Computed values

compound  case  functional  remark  d_TS(Ge–O) of the bond formed in the reaction [Å]  d_TS(H–Si) of the bond formed in the reaction [Å]  d_TS(Ge–H) of the bond cleaved in the reaction [Å]  d_TS(O–Si) of the bond cleaved in the reaction [Å]  lower bound on the imaginary frequency of the transition state [cm-1]  zero-point vibrational energy (ZPVE) correction to the transition-state energy vs separated reactants [eV]
a-SiO₂ in the dried state (surface concentration of free OH: 1.4/nm²) with Si sites that are strained and exposed  reaction GeH4 → GeH3* + H* (opening one of the surface's Si-O bonds), lateral cell area: 1.45 nm²  r²SCAN+rVV10  one patch of a glass that a learned potential made; the slab has a lower form  2.18  1.57  1.83  1.88  203  0.07